According to GAM, NbOsSb [F$\bar{4}$3m, #216] has a Poisson's ratio from the Hill-averaged bulk and shear moduli of 0.307, a polycrystalline P-wave velocity of 4.944 km/s, an aggregate shear-wave velocity V$_S$ of 2.607 km/s and a Debye characteristic temperature from elastic data of 321.1 K.
According to DFT (PBEsol), zincblende magnesium selenide [F$\bar{4}$3m, #216] (under an applied pressure of 1 GPa) has a Poisson's ratio from the Hill-averaged bulk and shear moduli of 0.373, a polycrystalline P-wave velocity of 4.624 km/s, an aggregate shear-wave velocity V$_S$ of 2.082 km/s and a Debye characteristic temperature from elastic data of 237.1 K.
At the DFT (PBEsol) level, Zn$_4$SnGeO$_8$ [F$\bar{4}$3m, #216] shows a Poisson's ratio from the Hill-averaged bulk and shear moduli of 0.361, a polycrystalline P-wave velocity of 6.241 km/s, an aggregate shear-wave velocity V$_S$ of 2.909 km/s and a Debye characteristic temperature from elastic data of 438.6 K.
At the DFT (PBEsol) level, Y$_3$InO [Pm$\bar{3}$m, #221] shows a Poisson's ratio from the Hill-averaged bulk and shear moduli of 0.253, a polycrystalline P-wave velocity of 5.064 km/s, an aggregate shear-wave velocity V$_S$ of 2.912 km/s and a Debye characteristic temperature from elastic data of 348.9 K.
According to DFT (PBEsol), Pt2Rh3Au4 [Fmm2] has a Poisson's ratio from the Hill-averaged bulk and shear moduli of 0.373, a polycrystalline P-wave velocity of 4.141 km/s, an aggregate shear-wave velocity V$_S$ of 1.865 km/s and a Debye characteristic temperature from elastic data of 251.6 K.
At the DFT (PBEsol) level, WMoRuNi [Pmmm, #47] shows a Poisson's ratio from the Hill-averaged bulk and shear moduli of 0.305, a polycrystalline P-wave velocity of 5.952 km/s, an aggregate shear-wave velocity V$_S$ of 3.150 km/s and a Debye characteristic temperature from elastic data of 439.0 K.
According to DFT-LDA, Mo [Im-3m] has a Poisson's ratio from the Hill-averaged bulk and shear moduli of 0.309, a polycrystalline P-wave velocity of 6.616 km/s, an aggregate shear-wave velocity V$_S$ of 3.478 km/s and a Debye characteristic temperature from elastic data of 469.0 K. In experiments on Mo (Im-3m), the Poisson's ratio is 0.293 (bcc), the longitudinal speed of sound is 6250 m/s (bcc), the transverse speed of sound is 3505 m/s (293 K) and the Debye temperature is 470 K (calorimetric, limit at 0 K).
At the DFT (PBEsol) level, Fr$_2$NaGaF$_6$ [Fm$\bar{3}$m, #225] shows a Poisson's ratio from the Hill-averaged bulk and shear moduli of 0.322, a polycrystalline P-wave velocity of 3.110 km/s, an aggregate shear-wave velocity V$_S$ of 1.595 km/s and a Debye characteristic temperature from elastic data of 207.1 K.
According to DFT (PBEsol), Sc4Sb3Se [Pm-3m] has a Poisson's ratio from the Hill-averaged bulk and shear moduli of 0.264, a polycrystalline P-wave velocity of 4.885 km/s, an aggregate shear-wave velocity V$_S$ of 2.765 km/s and a Debye characteristic temperature from elastic data of 320.3 K.
At the DFT-LDA level, LiYAuIn [F$\bar{4}$3m, #216] shows a Poisson's ratio from the Hill-averaged bulk and shear moduli of 0.270, a polycrystalline P-wave velocity of 4.216 km/s, an aggregate shear-wave velocity V$_S$ of 2.368 km/s and a Debye characteristic temperature from elastic data of 295.6 K.
At the DFT-LDA level, K2PtCl6-type potassium hexahydridosilicate shows a Poisson's ratio from the Hill-averaged bulk and shear moduli of 0.263, a polycrystalline P-wave velocity of 5.078 km/s, an aggregate shear-wave velocity V$_S$ of 2.880 km/s and a Debye characteristic temperature from elastic data of 420.4 K.
At the DFT (PBEsol) level, zinc-blende BeS [F-43m] shows a Poisson's ratio from the Hill-averaged bulk and shear moduli of 0.222, a polycrystalline P-wave velocity of 8.770 km/s, an aggregate shear-wave velocity V$_S$ of 5.241 km/s and a Debye characteristic temperature from elastic data of 713.5 K.
At the BEEF-vdW level, Nb$_3$Pd [Pm$\bar{3}$n, #223] shows a Poisson's ratio from the Hill-averaged bulk and shear moduli of 0.330, a polycrystalline P-wave velocity of 5.492 km/s, an aggregate shear-wave velocity V$_S$ of 2.769 km/s and a Debye characteristic temperature from elastic data of 355.4 K.
At the DFT (PBEsol) level, AlNiCu$_2$ [Pmm2, #25] shows a Poisson's ratio from the Hill-averaged bulk and shear moduli of 0.344, a polycrystalline P-wave velocity of 5.665 km/s, an aggregate shear-wave velocity V$_S$ of 2.763 km/s and a Debye characteristic temperature from elastic data of 408.0 K.
At the DFT (PBEsol) level, NbGa [Cmcm, #63] shows a Poisson's ratio from the Hill-averaged bulk and shear moduli of 0.295, a polycrystalline P-wave velocity of 5.781 km/s, an aggregate shear-wave velocity V$_S$ of 3.117 km/s and a Debye characteristic temperature from elastic data of 409.7 K.
At the DFT (PBEsol) level, NaBaAs [F$\bar{4}$3m, #216] shows a Poisson's ratio from the Hill-averaged bulk and shear moduli of 0.317, a polycrystalline P-wave velocity of 3.373 km/s, an aggregate shear-wave velocity V$_S$ of 1.746 km/s and a Debye characteristic temperature from elastic data of 179.9 K.